- m-hafnium oxide, interstitial Ag atom (Ag_{i}), charge 0, spin 1/2, about C1 symmetry, nucleus: Ag with 3 O at 2.13 to 2.32 Å and 4 Hf at 2.57 to 2.83 Å, part of the defect and with the most spin: r2SCAN on HSE06 geometries (remark: this charge is never the stable one) net unpaired spin inside the atomic Voronoi polyhedron 0.215 electrons